DFT results

Si₂CGe (P4̄m2) by GFN1-xTB (tight binding) -> density of states within about 0.2 eV of the Fermi energy 0.158 states/eV per atom, Fermi velocity averaged over the Fermi surface 2.907 10⁵ m/s
Li₂MgGeSe₂S₂ (C2) by PET-OMat-S+D3(BJ) (machine-learned potential) -> formation enthalpy -1.03 eV/atom
Li₂CrOCl₅ (Cm) by PBEsol -> frequency of the lowest Γ-point optical mode (negative values denote imaginary frequencies) 30.90 1/cm
K₂AcLaSe₄ (P2/m) by r2SCAN (remark: doubtful) -> electron effective mass 0.64 m_0
FrInO₂ (I4̄2d) by r²SCAN+D3(BJ)-ATM (remark: doubtful: it includes the strain energy of another functional's geometry) -> formation enthalpy -1.66 eV/atom
ordered CdSi₀.₅Ge₀.₅P₀.₅As₁.₅ (P1) by HSE06 -> computed smallest direct gap 1.268 eV
KTaF₆ (R3̄) by r2SCAN -> cell volume per atom 23.6 Å3/atom
K₂HSeI (P2₁/m) by LDA -> formation enthalpy -1.25 eV/atom